First-principles data

We ran r2SCAN on wurtzite MgTe ((0001)-plane biaxial strain: -3%) and found that its calculated min. direct gap is 3.159 eV. In experiments on unstrained MgTe (β, wurtzite, P63mc), the band gap is 3.49 eV (direct). When a nanosheet of VS₂ (uniaxially strained in-plane by +1.5%, normal to a shortest lattice vector) is calculated with r2SCAN (remark: without LO-TO splitting), the highest Γ-point phonon frequency is 437 1/cm.